| formula | symmetry | case | theory | remark | result |
|---|---|---|---|---|---|
| pristine Mo(110) | - | reaction [C4H9S]* + Mo(cht)(CO)3 → [C4H9S]Mo(cht)(CO)2* + CO (Mo(cht)(CO)3 = tricarbonyl(cycloheptatriene)molybdenum) at a full inhibitor layer of butanethiol (bound by BuSH → C4H9S* + ½ H2; 5.9 per nm²), 1.54 nm² cell, gas at 10 Pa | transition-state theory on rev-vdW-DF2//r2SCAN+rVV10 | not checked against measurements; a higher saddle may lie on the way; a spectator ligand has slipped on or left its metal; from a constrained structure, not a true saddle; the products lie above the transition state; with estimated vibrations | Arrhenius activation energy for reaction from the adsorbed state (250 °C) 2.47 eV; log10 of the first-order rate constant for reaction of the adsorbed species, in s⁻¹, at 250 °C -14.1; log10 γ (γ = reaction probability per collision) at 250 °C -29.7 |
| zinc blende GeSi | F-43m | Li_i | r²SCAN | - | Q_Bader(Li), q = +1 0.86 e |
| substitutional Mn on the Al site at the Σ5 (310)[001] symmetric tilt grain boundary in L1₂-ordered Al3Sc | - | substituting for Al 2.5 Å from the boundary plane, one solute atom per 1.06 nm² | r²SCAN | not checked against measurements | segregation energy relative to a substitutional site in bulk Al3Sc (negative = favorable segregation) -0.61 eV |
| dissociation of adsorbed CH4 into adsorbed CH3 and H on Cu(111) | - | - | harmonic transition-state theory on r2SCAN+rVV10//rev-vdW-DF2 | the same calculation in rev-vdW-DF2 missed its lab check on barriers | lg(k_fwd/s⁻¹) at 200 °C -3.1; lg(k_fwd/s⁻¹) at 300 °C -0.7; lg(k_fwd/s⁻¹) at 400 °C 1.0; log10(k_rev/s⁻¹) at 300 °C, per site at unit coverages 5.1; base-10 logarithm of the reactive sticking coefficient at 300 °C -11.8 |
| reaction Mo((CH3)3CN)(N(CH3)2)* → Mo(N(CH3)2)* + (CH3)3CN* on Si-terminated tetragonal MoSi2(112) | - | - | RPBE//rev-vdW-DF2 | an earlier saddle may be higher; the saddle is mainly another motion than the bond's breaking | barrier height from the adsorbed reactant to the transition state 1.54 eV |
| beta-gallia | - | V_Ga-Ge_Ga, charge -1, spin 1/2, on the Ga site with 4 O at a mean 1.84 Å and the Ga site with 4 O at a mean 1.84 Å, about Cs symmetry, nucleus: Ga with 4 O at 1.83 to 1.87 Å, 4.14 Å from the atom with the most spin, mean of 2 alike | HSE | this charge is never the stable one; the sign means little, as η is near 1 | nuclear quadrupole coupling constant (NQCC) of gallium-69 16.2 MHz; electric field gradient asymmetry parameter 0.96 |
| a-In–Ga–Zn–O with cation ratio In:Ga:Zn = 5:1:3 | - | O atom (neighbours Zn at 1.97 Å (which has 4 O), In at 2.13 Å (5 O), In at 2.22 Å (4 O), In at 2.35 Å (6 O); 2.66 Å from the defect) at an O vacancy (charge 0; the missing O was bonded to 3 In and 1 Ga; nearest metals In at 2.0 Å, In at 2.1 Å, In at 2.3 Å, Ga at 2.6 Å and In at 3.5 Å) | r²SCAN | not checked against measurements; a learned potential made the glass; it may ionize in a larger cell; with the core hole its sign may differ | initial-state ΔBE(O 1s) vs. the O mean in the defect-free film 0.17 eV; initial-state contribution to the O 1s binding energy shift, referenced to the same atom with no defect present 0.33 eV |
| gaseous GaMe3(OH2) | - | name: aquatrimethylgallium | r2SCAN-D4//ωB97X-D3(BJ) | not checked against measurements | vertical IE 8.69 eV; adiabatic ionization energy 7.69 eV |
| amorphous In-Ga-Zn oxide (In:Ga:Zn = 2:1:2) | - | 13 non-hydroxyl O atoms (those within 4 Å of the defect) at interstitial H (charge +1; as a hydroxyl; nearest metals Ga at 2.3 Å, Ga at 2.5 Å, Zn at 2.7 Å, Ga at 3.3 Å and In at 3.3 Å) | r²SCAN | not checked against measurements; a learned potential made the glass; includes a lasting rearrangement of the glass; without the cell's charged background, about 0.2 eV higher per unit of positive charge | site-averaged initial-state O 1s CLBE shift relative to the same sites without the defect 0.17 eV |
| InGaZnO4 in the amorphous state | - | Zn atom (bonded to 4 O; 3.96 Å from the defect) at an O vacancy (charge 0; the missing O was bonded to 1 In, 1 Ga and 1 Zn; nearest metals Ga at 1.7 Å, Zn at 1.8 Å, In at 2.4 Å, Zn at 3.2 Å and In at 3.4 Å) | r²SCAN | such values missed their lab check; a learned potential made the glass | ⁶⁷Zn quadrupolar coupling constant C_Q -22.3 MHz; quadrupolar asymmetry parameter ηQ 0.85 |
| breaking of the Si-O bond in a cluster model of SiO2, Si(OH)2F-OSi(OH)3, on reaction with H3PO4 in the aqueous phase | - | 3 further explicit waters, etchant at 1 mol/L, associative path | ωB97M-V/SMD//B3LYP-D4 | this method missed its lab check | Gibbs free energy of the reactant complex relative to the separated reactants at 25 °C 16.7 kJ mol⁻¹; Gibbs energy of activation Δ‡G for TS1 measured from the isolated reactants (formation of the Si-O bond, 25 °C) 33.8 kJ mol⁻¹; ΔG(INT1, adduct) at 25 °C relative to separated reactants 30.3 kJ mol⁻¹; ΔG‡(TS2, H transfer) measured from the separated reactants at 25 °C 51.5 kJ mol⁻¹; relative free energy at 25 °C of the adduct formed as the second intermediate, with the sum of the isolated reactants set to zero 47.2 kJ mol⁻¹; ΔG‡ for Si-O bond cleavage via TS3 measured from the separated reactants at 25 °C 51.1 kJ mol⁻¹ |
| gas-phase dissociation Ti(OMe)3⁻ → Ti(OMe)2 + OCH3⁻ | - | - | ωB97M-V//ωB97X-D3(BJ) | not checked against measurements; more diffuse functions might bind the anion more | D(0 K) 3.14 eV |